DFT results

Crystal	Space group	Theory	Remark	Result
monoclinic Bi2Cs3Se6Tm	C2/m	hybrid DFT (HSE06)	4f levels left out	computed Eg^SOC 1.79 eV; computed Eg^dir (with SOC) 1.83 eV
hexagonal Y5Ge3(0001)/rhombohedral GeSb2Te4(0001)	-	r2SCAN+rVV10 with HSE06 band edges	this method failed a lab check: a barrier's change between two metals on one substrate	Schottky barrier to the conduction band 0.12 eV; Schottky barrier to the valence band 0.00 eV